HfO2 in Pca21, C–Zr complex (C_O–Zr_Hf), charge +1, spin 1/2, on the O site with 4 Hf at a mean 2.18 Å, about C1 symmetry, nucleus: Hf with 6 O at 2.02 to 2.35 Å and 1 C at 2.52 Å, 2.52 Å from the atom with the most spin / hybrid DFT (HSE06) (remark: the electron may be partly the host's own; the isotropic part lacks core polarization) / smallest-magnitude principal value of the ¹⁷⁷Hf hyperfine tensor: 21.1 MHz / principal component of A(¹⁷⁷Hf) with the second-largest magnitude: 21.9 MHz / ¹⁷⁷Hf principal hyperfine coupling constant (largest in magnitude): 42.2 MHz